{"compound": "BaPd2AuP", "space_group": "No. 129", "method": "r²SCAN", "electric field gradient Vzz at Ba [×10²¹ V/m²]": -5.48, "EFG asymmetry parameter η at the Ba site": 0.00, "absolute value of the nuclear quadrupole coupling constant of barium [MHz]": 31.2, "highest NQR transition frequency for Ba [MHz]": 15.6, "electric field gradient Vzz at P [×10²¹ V/m²]": 7.11, "EFG asymmetry parameter η at the P site": 0.00}
{"compound": "Sr2MgCu", "space_group": "No. 38", "method": "r²SCAN", "volume-normalized absorption cross section of a small nanosphere in water (400–700 nm) [μm²/μm³]": 52, "volume-normalized absorption cross section of a small nanosphere in water (700–1350 nm) [μm²/μm³]": 5.2}
{"compound": "Cd2P3I", "space_group": "No. 15", "method": "r²SCAN", "hole effective mass at 7 degrees from the direction perpendicular to the ab plane [m₀]": 0.44, "mh* (7° from a) [m₀]": 0.81, "hole mass along the b-axis [m₀]": 1.3}
{"compound": "RaSn2Cl6", "space_group": "C2/m", "method": "r²SCAN+rVV10", "calculated minimum direct energy gap [eV]": 3.46, "calculated band gap with SOC [eV]": 3.41}
{"compound": "chalcopyrite magnesium silicon arsenide", "method": "r²SCAN", "electron effective mass [m₀]": 0.36}
{"compound": "Sc4SbTeSe2", "space_group": "No. 10", "method": "r²SCAN", "average volume per atom [A^3/atom]": 22.8}
{"compound": "LiCa2NpN4", "space_group": "I4/mmm", "method": "r²SCAN", "avg. Bader charge (Li) [e]": 0.89, "avg. Bader charge (Ca) [e]": 1.46, "avg. Bader charge (Np) [e]": 2.37, "avg. Bader charge (N) [e]": -1.54}
{"compound": "Sb3Te", "space_group": "Pmm2", "method": "r²SCAN+rVV10", "density [g/cc]": 6.74}
{"compound": "Mg8Pt2Zn", "space_group": "No. 71", "method": "r²SCAN", "volume-normalized absorption cross section of a small nanosphere in water (400–700 nm) [μm²/μm³]": 16, "volume-normalized absorption cross section of a small nanosphere in water (700–1350 nm) [μm²/μm³]": 3.6}
{"compound": "Sc10Ge3As3", "space_group": "No. 189", "method": "r²SCAN", "absolute value of the nuclear quadrupole coupling constant of arsenic [MHz]": 46.2, "highest NQR transition frequency for As [MHz]": 23.2}
{"compound": "Rb3Mn2SnF9", "space_group": "No. 164", "method": "r²SCAN+U", "average volume per atom [A^3/atom]": 16.9}
{"compound": "Pd3Zn8", "space_group": "No. 12", "method": "r²SCAN", "bulk elastic modulus [GPa]": 133}